At the DFT (PBE) level, In2GaAl3As6 [Cm] shows an average volume per atom of 25 Å³/atom.
At the GW (G0W0 from PBE) level, AlN (biaxially strained by +1% in the (0001) plane) shows a calculated minimum vertical band gap of 5.418 eV. In experiments on unstrained AlN (2H, P63mc), the band gap is 6.2 eV (300 K).
According to DFT (PBEsol), Si4GeC3 [P-43m, No. 215] (biaxially strained by -3% in the (001) plane) has a D(E) averaged from about 0.2 eV below to about 0.2 eV above EF of 0.132 states/eV per atom.
According to DFT (PBEsol), Sr2TiZrO6 [P4/mmm] (at 4.5 GPa) (remark: doubtful) has an electron effective mass m* of 0.63 m₀.
At the DFT (r2SCAN) level, MgZnAsCl [P3m1, No. 156] (at 3 GPa) shows a volumetric change of -14.22 %.
At the DFT (r2SCAN) level, EuGe2-type BaSi2 (biaxially strained by -4.5% in the (0001) plane) shows a lowest Γ-point phonon frequency excluding acoustic modes (imaginary reported as negative) of 139.0 cm-1.
According to DFT (PBE), ScTi6Sn6 [P6/mmm] has a D(E) averaged from about 0.4 eV below to about 0.4 eV above EF of 1.000 states/eV per atom.
At the DFT (PBE) level, Ta2NbN3 [P-62c] shows a D(E) averaged from about 0.4 eV below to about 0.4 eV above EF of 0.112 states/eV per atom.